crystal & theory & remark & reaction barrier measured from the adsorbed reactant [eV] \\
\hline
Si-Si bond scission in adsorbed Si$_2$ to give 2 Si* on Mo(321) & rev-vdW-DF2 & this method missed its lab check; an adsorbate's atoms are at most weakly bonded to each other & 0.35 \\
PtF$_4$* → PtF$_3$* + F* step on the Si-terminated PtSi(011) slab (axes b < a < c) & r²SCAN+rVV10//rev-vdW-DF2 & the same calculation in rev-vdW-DF2 missed its lab check; further bonds break past the saddle & 0.14 \\